CaGa2 [P63/mmc] by r2SCAN meta-GGA => colour CIELAB (L*) 87, colour CIELAB (a*) -3, colour CIELAB (b*) 4, colour CIELAB (C*) 5
Cs2Au2Tl [C2/c] by r2SCAN meta-GGA => colour CIELAB (L*) 72, colour CIELAB (a*) -4, colour CIELAB (b*) 4, colour CIELAB (C*) 5
Pr₆Mg₂₃C [#225] by r2SCAN meta-GGA => colour CIELAB (L*) 84, colour CIELAB (a*) 3, colour CIELAB (b*) -6, colour CIELAB (C*) 6
Ag5SiTe6 [C2/m] by r2SCAN+rVV10 => colour CIELAB (L*) 66, colour CIELAB (a*) 8, colour CIELAB (b*) 1, colour CIELAB (C*) 8
Zr₃ZnC [#65] by r2SCAN meta-GGA => colour CIELAB (L*) 76, colour CIELAB (a*) 2, colour CIELAB (b*) 5, colour CIELAB (C*) 5
VFeB₄ [#191] by r2SCAN meta-GGA => colour CIELAB (L*) 81, colour CIELAB (a*) 1, colour CIELAB (b*) 7, colour CIELAB (C*) 7
Sc8CS4 [R-3m] by r2SCAN meta-GGA => colour CIELAB (L*) 74, colour CIELAB (a*) -2, colour CIELAB (b*) 11, colour CIELAB (C*) 11
YPt₃Si [#107] by r2SCAN meta-GGA => colour CIELAB (L*) 78, colour CIELAB (a*) 1, colour CIELAB (b*) -1, colour CIELAB (C*) 1
Mg₂AgSn [#123] by r2SCAN meta-GGA => colour CIELAB (L*) 92, colour CIELAB (a*) -5, colour CIELAB (b*) 7, colour CIELAB (C*) 8
Nb2Ge [Pnma] by r2SCAN meta-GGA => colour CIELAB (L*) 79, colour CIELAB (a*) 1, colour CIELAB (b*) 4, colour CIELAB (C*) 4
Y2Pd2Ge3 [Cmcm] by r2SCAN meta-GGA => colour CIELAB (L*) 75, colour CIELAB (a*) -1, colour CIELAB (b*) 0.00, colour CIELAB (C*) 1
MgCuSn [#186] by r2SCAN meta-GGA => colour CIELAB (L*) 75, colour CIELAB (a*) 1, colour CIELAB (b*) -11, colour CIELAB (C*) 11
Hf₃Cu₈ [#62] by r2SCAN meta-GGA => colour CIELAB (L*) 80, colour CIELAB (a*) 2, colour CIELAB (b*) 4, colour CIELAB (C*) 4
Ca₂Cu₅Si₃ [#72] by r2SCAN meta-GGA => colour CIELAB (L*) 83, colour CIELAB (a*) -2, colour CIELAB (b*) 18, colour CIELAB (C*) 18
Ba₄ZnSi₃ [#25] by r2SCAN meta-GGA => colour CIELAB (L*) 68, colour CIELAB (a*) 2, colour CIELAB (b*) -3, colour CIELAB (C*) 4
YScGa₆ [#123] by r2SCAN meta-GGA => colour CIELAB (L*) 87, colour CIELAB (a*) -2, colour CIELAB (b*) 0.00, colour CIELAB (C*) 2
Sc4PdPt2Ag [R-3m] by r2SCAN meta-GGA => colour CIELAB (L*) 70, colour CIELAB (a*) 5, colour CIELAB (b*) 26, colour CIELAB (C*) 26
SrNiRhSn₂ [#129] by r2SCAN meta-GGA => colour CIELAB (L*) 77, colour CIELAB (a*) 4, colour CIELAB (b*) 6, colour CIELAB (C*) 7
Rh₂CdIn [#225] by r2SCAN meta-GGA => colour CIELAB (L*) 79, colour CIELAB (a*) 2, colour CIELAB (b*) 4, colour CIELAB (C*) 5
La₃MgPd₂ [#123] by r2SCAN meta-GGA => colour CIELAB (L*) 76, colour CIELAB (a*) -4, colour CIELAB (b*) 1, colour CIELAB (C*) 5
Mg₂Zr₂Zn [#139] by r2SCAN meta-GGA => colour CIELAB (L*) 79, colour CIELAB (a*) 2, colour CIELAB (b*) 2, colour CIELAB (C*) 2
YRhPt₄ [#65] by r2SCAN meta-GGA => colour CIELAB (L*) 83, colour CIELAB (a*) 2, colour CIELAB (b*) 2, colour CIELAB (C*) 3
YO (yttrium monoxide) [#70] by r2SCAN meta-GGA => colour CIELAB (L*) 64, colour CIELAB (a*) 7, colour CIELAB (b*) 25, colour CIELAB (C*) 26
Zn5Ga6 [C2/m] by r2SCAN meta-GGA => colour CIELAB (L*) 91, colour CIELAB (a*) 0.00, colour CIELAB (b*) -1, colour CIELAB (C*) 1